First-principles data

crystal  symmetry  case  functional  remark  average electron effective mass [m₀]
Ga2Al3InP4As2  Cm  -  GGA-PBEsol  doubtful  0.34
monoclinic InGa4Al3Sb4As4  Pm, #6  -  r²SCAN+D3(BJ)  doubtful  0.14
monoclinic Mo2S2SeTe  Cm, #8  nanosheet, 1L nanosheet  PBE+D3(BJ)  doubtful  1.01
InAl4BN6  Cm  -  GGA-PBE  -  0.34
cubic CsKCd2Cl6  Fm-3m, #225  -  revPBE+D3(BJ)  -  0.24
rhombohedral WSSe  R3m, #160  nanosheet, 3L  PBE+rVV10L  doubtful  0.68
rhombohedral zinc silicon nitride  R3m, #160  -  PW91  -  0.21
1T-HfSe2  P-3m1  -  PBE+D3(BJ)  doubtful: the gap is so narrow that the bands may be inverted  0.40
monoclinic CsRb3Ga4S8  C2, #5  -  GGA-PBE  -  0.33
monoclinic Bi3SbSe3Te3  Pm, #6  -  LDA  doubtful: the gap is so narrow that the bands may be inverted  0.11
triclinic Y2Sc4AlGaN8  P1, #1  -  r²SCAN  -  0.33
NaLiTaNbO6  R3  -  GGA-PBE  -  1.39
Al2SeS  -  nanosheet  GGA-PBE  doubtful  0.53
orthorhombic WMoTe4  Pmma, #51  -  r²SCAN  doubtful  0.48
cubic MgZnRh4O8  F-43m, #216  -  GGA-PBE  -  0.59
SnPbGe6S3Se5  -  nanosheet  GGA-PBEsol  -  0.25